orthorhombic ordered Mg$_{0.4}$Zn$_{0.6}$O in Imm2, uniaxially strained by -4.5% along [100]
functional: rigid-ion Morse (force field)
elastic strain energy: 8.263 meV per atom
uniaxial tensile stress (negative in compression): -5.229 GPa

rhombohedral ordered Ga$_{0.5}$Al$_{0.5}$As$_{0.5}$Sb$_{0.5}$ in R3m, uniaxially strained by -2% along [0001]
functional: HSE06@PBE
computed lowest direct bandgap: 1.038 eV